DFT results

a-GaZnO (Ga:Zn = 1:1), H atom (neighbours Ga at 1.65 Å (which has 3 O), Zn at 2.05 Å (3 O), Zn at 2.11 Å (3 O); nearest O at 2.82 and 2.90 Å) at an O vacancy holding two H (charge +2; as one H on metal and a hydroxyl; the missing O was bonded to 1 Ga and 2 Zn; nearest metals Ga at 1.7 Å, Zn at 2.1 Å, Zn at 2.1 Å, Zn at 2.9 Å and Zn at 3.8 Å) / HSE06 on r2SCAN geometries (remark: such values missed their lab check, which had only other elements; a learned potential made the glass) / ²H quadrupole coupling constant C_Q: 0.057 MHz / electric-field-gradient (EFG) asymmetry η: 0.52